compound	system	theory	remark	result
initially bare cubic TaN(100), after adsorbing 5.2 Cl per nm²	reaction HCl(g) → Cl(surface) + 1/2 H2(g), 0.77 nm² cell	rev-vdW-DF2//r2SCAN+rVV10	not checked against measurements; r2SCAN+rVV10's magnetism here may be an artefact; the starting surface has a lower form	coverage-averaged reaction energy, 0 → this coverage -1.83 eV
bare, unpassivated amorphous InGaZnO4	Al atom (bonded to 2 C and Cl, and to O of the surface) of intact adsorbed AlMe2Cl, adsorbed at a surface density of 0.86 × 10¹⁴ per cm²	r2SCAN ΔSCF on r2SCAN+rVV10 geometries	not checked against measurements; one small patch, and a learned potential made the glass; at best metastable, as a reacted form is lower	Al 2p3/2 binding energy shift relative to Al bonded to 2 C and Cl in gas-phase AlMe2Cl -1.31 eV; initial-state part of the Al 2p3/2 shift (relative to Al bonded to 2 C and Cl in gaseous AlMe2Cl) -0.14 eV; final-state (screening) part of the Al 2p3/2 shift (relative to Al bonded to 2 C and Cl in gaseous AlMe2Cl) -1.17 eV